PBEsol gives Cl replacing O (site 2 of 5) in GeSiO4 in C2, #5 (substitution level 1/24) an a of 8.999 Å, a b-axis length of 5.143 Å, a unit-cell parameter c of 8.532 Å, a mean distance between the dopant and its 2 nearest neighbours of 2.215 Å and a volume change per atom of 4.288 %. PET-OMat-S (machine-learned potential) predicts that the (100) surface of Sc3AlN4 in I4/mmm, #139 (d_slab = 11.0 Å) has a surface energy σ of 1.05 J m-2. PBEsol gives a sheet of ZrSSe (remark: doubtful) an E_vac − E_VBM of 5.81 eV. LDA gives the (010) surface of TiTaSi4 in P2_1/m, #11 (d_slab = 5.3 Å) a computed bandgap of 0.00 eV. LDA predicts that a neutral B vacancy (site 1 of 6) in NbReB4 in P-6m2 (48-atom cell) has an electronic density of states near the Fermi level (within about 0.4 eV) of 0.322 states/eV per atom. r²SCAN gives Hf replacing Ti (site 2 of 2) in WTi3C4 in R-3m, #166 (substitution level 1/12) a substitution energy E_sub of 0.21 eV. HSE06 predicts that a sheet of GeBi2Te4 in R-3m (2 layers) has an E_vac − E_VBM of 5.11 eV. vdW-DF-cx gives a neutral Si vacancy in Ge3Si in P-6m2 (32-atom cell, Si-rich) (remark: doubtful: it includes the strain energy of another functional's geometry) an energy of formation of 1.99 eV. HSE06@PBE predicts that the (11-20) surface of HgMg3S2Se2 in P3m1 (4.1 Å film) has an E_vac − E_VBM of 6.70 eV. rev-vdW-DF2 gives the (010) surface of HfTi3N2 in Amm2, #38 (d_slab = 3.5 Å) a vacuum work function of 3.84 eV. PBE+D3(BJ) gives the (100) surface of ε-Ag3Sn (d_slab = 7.3 Å) an electronic density of states near the Fermi level (within about 0.2 eV) of 0.315 states/eV per atom. PBE+D3(BJ) gives a sheet of Ga2TeSe in P3m1, #156 (3-layer-thick film) (remark: doubtful) an E_vac − E_CBM of 4.79 eV. HSE06@PBE predicts that KMgAs in P6_3mc, #186 has a computed bandgap of 0.99 eV. PBEsol predicts that the (010) surface of Sr2Si (distrontium silicide) in Pnma, #62 (d_slab = 10.2 Å) has an E_vac − E_CBM of 2.50 eV. PBE+D4 gives a neutral As interstitial in Ga3AlAs4 in P1 (32-atom cell, from the pure elements) (remark: doubtful: it includes the strain energy of another functional's geometry) an energy of formation of 2.99 eV. non-SCC DFTB+LJ (tight binding) predicts that the (11-20) surface of C7Si in P3m1, #156 (d_slab = 6.6 Å) has a computed minimum direct band gap of 0.777 eV.